Task: estimate the r²SCAN result for yttrium monoselenide (Fm-3m) (in the unit cell of YTe).
Answer: ⟨dNN⟩ 3.083 angstrom and Se-site bond length averaged over the 6 nearest neighbours 3.083 angstrom

Task: estimate the PET-OMat-S (machine-learned potential) result for TaNbN2 (Pmm2) (biaxial ε∥ = +2%, (010) plane).
Answer: mean atomic volume 11.4 Å^3/atom

Task: estimate the LDA result for GeSc2TiO6 (R3) (biaxial ε∥ = +2%, (0001) plane) (remark: doubtful).
Answer: conduction-band effective mass 2.50 m_0

Task: estimate the MACE-MPA-0+D3(BJ) (machine-learned potential) result for InGa5Se4S2 (Cm) (+3.6% biaxial strain in the (100) plane).
Answer: elastic strain energy 8.739 meV per atom and mean in-plane stress (negative in compression) 1.323 GPa

Task: estimate the PBE result for YScGaN3 (P3m1).
Answer: ⟨ε∞⟩ 9.576 and static refractive index n(0) averaged over directions 3.094

Q: What does LDA give for Hf2ZrNb3N6 (P3m1) (biaxial ε∥ = -1%, (0001) plane)?
A: The strain along the (0001) plane normal is 1.127 %.

Q: What does PBE give for TaMoCo6 (P4/mmm)?
A: The a is 3.615 angstrom, the c is 7.233 angstrom, the mass density is 11.08 g/cm³ and the ⟨dNN⟩ is 2.531 angstrom.

Q: What does PBE give for TiTaSiGe (Cm)?
A: The shortest bond length from Si to its first coordination sphere is 2.556 angstrom and the largest Si–ligand distance in the first coordination shell is 2.836 angstrom.